Within HSE06 hybrid DFT, Si<sub>Ga</sub> in zinc-blende gallium monoarsenide (in its lowest form at each charge) is found to have a ΔE^f (q = +1, E<sub>F</sub> = E<sub>v</sub>, hydrostatic, ΔV/V<sub>0</sub> = -1.5%) of -18 meV, a ΔE^f (q = +1, E<sub>F</sub> = E<sub>v</sub>, hydrostatic, ΔV/V<sub>0</sub> = +1.5%) of 18 meV, a change in defect formation energy at -2% biaxial strain in the (001) plane for charge state +1, with the Fermi level at the VBM of 54 meV, a change in defect formation energy at +2% biaxial strain in the (001) plane for charge state +1, with the Fermi level at the VBM of 165 meV, a formation energy change ΔE<sub>form</sub> at the VBM for defect charge +1 (uniaxial stress ∥ [110], -1% strain) of 53 meV and a formation energy change ΔE<sub>form</sub> at the VBM for defect charge +1 (uniaxial stress ∥ [110], +1% strain) of 40 meV.

MoCl<sub>4</sub>* dissociation to MoCl<sub>3</sub>* + Cl* on Cl/Mo(110) with an initial coverage of 8.0 Cl atoms/nm² (1.12 nm² cell) was studied in harmonic transition-state theory on r2SCAN+rVV10//rev-vdW-DF2 (remark: the same calculation in rev-vdW-DF2 missed its lab check on clean surfaces' barriers; the layer rearranges into a higher form than its reference, and a lower one may exist; an adsorbed state may be short-lived; the barrier may be far too high, as the path may not begin at the reactant's lowest pose; may be too fast, as any rise to the separated fragments isn't counted), where its log10 of the forward rate constant in s⁻¹ at 200 °C equals 9.2, its log10 of the forward rate constant in s⁻¹ at 300 °C equals 9.9 and its log10 of the forward rate constant in s⁻¹ at 400 °C equals 10.3.

Within r2SCAN+rVV10//rev-vdW-DF2, the elementary step RhF* + H* ⟶ Rh* + HF* on Al/Rh-terminated RhAl(110) (remark: the same calculation in rev-vdW-DF2 missed its lab check; the saddle is only one stage's, and another may be higher; DFT didn't follow the whole path) is found to have a reaction barrier referenced to the separately adsorbed reactants of 0.67 eV.

Ga on Zn's site next to Mg on Zn's site in wurtzite ZnO (space group P63mc) (charge +1, atom: O with 1 Ga at 1.88 Å, 1 Mg at 2.00 Å and 2 Zn at 2.03 Å, 1.9 Å from the defect) was studied in PBEsol ΔSCF on r2SCAN geometries (remark: such values missed their lab check), where its ΔE<sub>B</sub>(O 1s) relative to the perfect crystal equals 0.94 eV.